First-principles data

crystal, symmetry, system, theory, remark, result
NH3-facilitated reaction of water with Si(SiH3)2F-SiH3 (a silicon cluster model) that breaks the Si–Si bond in aqueous solution, -, "3 additional explicit H₂O, etchant at 1 mol L⁻¹, alternative pathway (associative) rather than the lowest found", r2SCAN-D4/SMD//B3LYP-D4, this method missed its lab check, Gibbs energy of activation at 25 °C taken as the largest increase from the reactants or any preceding minimum 55.4 kJ/mol
gallium nitride, P6_3mc, "ordered alloy with aluminum at a site fraction x = 1/8 on the gallium sublattice, B4 parent lattice, cell formula Ga7AlN8, cell symmetry P3m1, total charge 0, tensile axis [0001], uniaxial stress conditions", DFT-r2SCAN, -, Ga-N bond length (most elongated bond of this type) under a tensile strain of 12.5% 2.200 Å; Ga-N bond length (most elongated bond of this type) under a tensile strain of 13.4% 2.242 Å; Ga-N bond length (most elongated bond of this type) under a tensile strain of 15% 2.318 Å; Ga-N bond length (most elongated bond of this type) under a tensile strain of 17.5% 2.610 Å